crystal	space group	case	method	remark	net spin moment of the cell [μB]	largest spin moment on one atom [μB]
ordered Ga0.625Al0.375Se0.875S0.125	#156	phosphorus-for-selenium substitution (site 3 of 7), x_P = 14.3%	r²SCAN+D3(BJ)	doubtful	0.225	0.081